First-principles data

densified amorphous SiO2, reaction Si-O + H2O → Si-OH + H-O of one molecule with one Si-O bond, at one 1.62 Å bond picked for a low transition state, with the attacked Si bonded to 4 O, and the leaving O to 2 Si at an angle of 138° to the bond, at the transition state by r²SCAN+rVV10 (remark: the glass is a bond-switching model) → imaginary wavenumber ν̃‡ with the spectator glass atoms fixed 954 1/cm, distance between the attacked Si and the leaving O 1.92 Å, distance of the molecule's oxygen atom from the attacked silicon atom 1.73 Å, separation of the migrating hydrogen from the molecule-derived oxygen 1.15 Å, distance d(O–H) between the leaving and transferred atoms 1.28 Å
HfO2/nitrided SiO2 on Si(001), O atom (bonded to 2 Si at 1.65 to 1.71 Å with an angle of 142°; 2.9 Å from the defect's centre; 1.2 Å into the amorphous SiO2 from the Si/SiO2 interface at the channel's upper face) at a Si dangling bond (backed by three Si) (charge 0; spin moment 1 μB; 1.1 Å into the Si from the Si/SiO2 interface at the channel's upper face) in a stack by r²SCAN ΔSCF on HSE06 geometries (remark: atoms' shifts narrowly missed their lab check; one small model of the interface; the mean of any spin-split line) → EB(O 1s) − mean EB(O 1s, interior of defect-free a-SiO2 on the upper channel face) -0.71 eV
H-terminated Si(100)-(2×1) (one H per dimer atom), O atom (in C2H5O; bonded to C, and to Si of the surface) of reacted MeCHO (turned into C2H5O (with H from the slab, on Si)), adsorption density 0.85 nm⁻² by r²SCAN ΔSCF on r²SCAN+rVV10 geometries (remark: not checked against measurements; other products may be lower) → core-level O 1s binding-energy shift (relative to O bonded to C in gaseous MeCHO) -2.22 eV, initial-state part of the O 1s shift (relative to O bonded to C in gaseous MeCHO) 0.27 eV, final-state (screening) part of the O 1s shift (relative to O bonded to C in gaseous MeCHO) -2.49 eV
third intermediate in the aqueous cleavage of the Si-N bond of Si(NH2)3-NH2 (a cluster model of silicon nitride) by HF with H3O⁺, 3 further explicit waters, etchant at 1 mol/L, its parts already together, associative path; at this point: adduct by ωB97M-V/SMD//B3LYP-D4 → Wiberg bond index of the Si–N bond to the leaving group 0.53, q_IAO(central Si) 1.76 e, IAO partial charge of the leaving nitrogen atom -0.80 e, Si-O Wiberg bond order (new bond) 0.80